DFT results

With r²SCAN, we obtain for Hf$_{3}$SiN (No. 63) a volume of 15.8 Å³/atom.
With r2SCAN shifted to the HSE06 gap, we obtain for CaAmV$_{2}$O$_{8}$ (No. 119) a refractive index at 589 nm (across c) of 2.30 and a refractive index at 589 nm (along c) of 2.76.